Calculated properties

r²SCAN on HSE06 geometries predicts that the zirconium–silicon complex (Zr_Hf–Si_Hf) in baddeleyite-type HfO2 (charge +1, spin 1/2, about C1 symmetry, nucleus: Hf with 7 O at 2.02 to 2.39 Å, 2.07 Å from the atom with the most spin) (remark: the isotropic part lacks core polarization) has an A_iso(¹⁷⁷Hf) of -19.8 MHz and a ¹⁷⁷Hf anisotropic hyperfine parameter b (A∥ = a + 2b) of -0.87 MHz.